DFT results

Formula  Space group  System  Method  Remark  Result
α-cristobalite SiO2(101) surface with 4.9 single silanols/nm²  -  etch step (*O)3Si(NH2) + HF(g) → (*O)2SiF(NH2) + *OH (HF breaking the Si-O back bond), 1.63 nm² cell  transition-state theory on r2SCAN+rVV10  this method missed its lab check on barriers; a higher saddle may lie on the way  log₁₀ of the barrier-crossing rate (s⁻¹ per free site) from the gas phase at 250 °C and 1 Torr -3.8; log₁₀ of the barrier-crossing rate (s⁻¹ per free site) from the gas phase at 600 °C and 1 Torr -1.4; log10 of the rate constant in s⁻¹ for reaction from the adsorbed state at 25 °C -12.0; log10 of the rate constant in s⁻¹ for reaction from the adsorbed state at 250 °C -1.4; log10 of the rate constant in s⁻¹ for reaction from the adsorbed state at 600 °C 4.2
InGaZnO4  P2/m  interstitial N, with its cations ordered, net spin 1 μB at charge +2 and 2 μB at charge +1, in a metastable form at charge +2  r²SCAN  one charge is never the lowest (negative U); one charge would lose its carrier to a band  total mass-weighted distortion ΔQ (+2/+1) 5.22 amu^½ Å; largest atom displacement on changing charge state, +2/+1 0.41 angstrom